DFT results

a-In–Ga–Zn–O with cation ratio In:Ga:Zn = 3:1:2, O atom (of a hydroxyl; neighbours In at 2.11 Å (which has 5 O), In at 2.14 Å (6 O); H at 0.988 Å; 0.99 Å from the defect) at interstitial H (charge +1; as a hydroxyl; nearest metals In at 2.4 Å, In at 2.6 Å, In at 2.8 Å, In at 2.9 Å and In at 3.4 Å), broadening = 1 eV, energy calibrated to expt. ZnO peak by r²SCAN with half a core hole (remark: such values missed their lab check; a learned potential made the glass) => O K-edge absorption onset at a cross section of 0.25 Mb 533.23 eV, spectral centroid Ec of the oxygen K-edge absorption in the range 528 to 548 eV 539.94 eV, photon energy of the 1st of 3 absorption maxima at the oxygen K edge 535.1 eV, energy of the 2nd of 3 maxima in the oxygen K-edge X-ray absorption spectrum 539.2 eV, O K-edge XANES peak position (peak 3 of 3) 541.3 eV
a-SiC:H with 42 at.% H (modeled as Si40C44H60), reaction Si-CH3 + HCl → Si-Cl + CH4 of one molecule with one Si-CH3 bond, at one 1.89 Å bond picked as typical, with the attacked Si bonded to 4 C, and the leaving C to 3 H and 1 Si at angles of 111°, 111° and 112° to the bond, with the molecule beside it, before it reacts by r²SCAN+rVV10 (remark: the glass is a bond-switching model) => partial charge of the attacked silicon from Bader analysis 2.74 e, Bader effective charge of the departing C atom -0.72 e, q_Bader(Cl of the molecule) -0.31 e, transferred-H Bader charge 0.31 e
monocation [Ga(C7H3NO4)(H2O)3]⁺ in water solution, octahedral, singlet, ligand bound by 2 carboxyl O and 1 ring N; ligand, in any protonation state: dipicolinate by B3LYP-D4/C-PCM with 12 explicit outer waters => Ga–N(ligand ring) bond length (mean) 2.013 Å, mean length of the Ga–O bonds to the ligand's carboxyl donors 2.031 Å, average Ga–O distance to the coordinated water molecules 1.981 Å, no. of H-bonds donated to outer H₂O 6, hydrogen-bond number NHB (donor: outer waters, acceptor: solute) 5
4H-SiC (space group P63mc), K(C) defect, Wyckoff 2b site, 4-fold coordinated by Si, mean neighbour distance 1.88 Å by r²SCAN with HSE06 band edges (remark: a charge may not be stable; the host's gap may be too narrow) => trap level Et − Ev (+1/0) 2.38 eV, trap depth Ec − Et (+1/0) 0.76 eV, trap level Et − Ev (0/-1) 2.50 eV, trap depth Ec − Et (0/-1) 0.63 eV, trap level Et − Ev (-1/-2) 2.89 eV, trap depth Ec − Et (-1/-2) 0.25 eV
reaction C2H4* + O* → CH2CH* + OH* on the Mo(111) surface by rev-vdW-DF2 => r(C···H) of the scissile bond in the transition structure 1.49 Å, length of the forming H-O bond in the transition state 1.25 Å, ν_imag of the transition state (magnitude, slab frozen) 1506 cm-1, transition-state net Bader charge of the adsorbate -1.62 e, ZPE correction to the forward barrier -0.15 eV
a 3-atom Au cluster on Si(111), with one CH3 on each top Si atom, lowest heaped or upright form by r²SCAN+rVV10 => minimum Au–Au distance within the cluster 2.54 Å, d_min to surface H 1.95 Å, Q_Bader of the cluster -0.14 e, total Hirshfeld spin moment of the cluster 0.9 Bohr magnetons, adhesion energy of the cluster to the support, without cluster relaxation energy (positive = attractive) 1.01 eV
a-MoO3 with 4.1 OH/nm² (Mo native oxide model), reaction HfCp2Me2 → Hf(C5H5)2Me* + Me* (HfCp2Me2 = bis(cyclopentadienyl)dimethylhafnium), 1.46 nm² slab cell, gas phase at 10 Pa by transition-state theory on rev-vdW-DF2//r²SCAN+rVV10 (remark: this method missed its lab check on sticking probabilities; an upper limit; from a constrained structure, not a true saddle; one patch of a glass that a learned potential made; with estimated vibrations) => log10 of the first-order rate constant for reaction of the adsorbed species, in s⁻¹, at 250 °C 3.2
InF3(01-12), reaction In* + 3 F* + 3 Sn(acac)2(g) → In vacancy + In(acac)3(g) + 3 SnF(acac)(g) at a top In atom (originally bonded to 6 F), 1.17 nm² cell by RPBE//r²SCAN+rVV10 (remark: r2SCAN+rVV10 missed its lab check on which materials etch) => energy of the overall reaction per atom removed 0.99 eV
In4AsP3 (space group P-43m), interstitial Cr, an ordered alloy by DD-RSH-CAM (remark: a lower state may be missing; a charge may not be stable; unreliable, as a larger cell changes the relaxation energy greatly; this method missed its lab check on levels) => Franck–Condon relaxation energy on electron trapping by the +2 charge state 0.18 eV, mean phonon energy of the q → q − 1 electron-capture transition with q = +2 30 meV
tetragonal P42/nmc Hf0.5Zr0.5O2 co-doped with Sc on 6.25% of cation sites and F on 3.12% of anion sites, unstressed, disorder represented by a single Hf15Zr15Sc2O62F2 quasirandom cell by DFT-HSE06 (remark: not checked against measurements) => computed bandgap energy (counting any defect levels) 5.99 eV
gas-phase reaction SiH(CH3)3 → Si(CH3)2 + CH4 by ωB97M(2)//PBE0-D3(BJ) (remark: not checked against measurements) => reaction enthalpy at 298 K 221.2 kJ mol⁻¹
Na–Zn pair (neutral atoms, isolated), spin treatment: unrestricted, state: lowest found by scalar-relativistic r²SCAN => ⟨S²⟩ at 1.6 Å 0.76, ⟨S²⟩ at 1.8 Å 0.76, ⟨S²⟩ at 2 Å 0.76, ⟨S²⟩ at 2.2 Å 0.76, ⟨S²⟩ at 2.4 Å 0.76, ⟨S²⟩ at 2.6 Å 0.76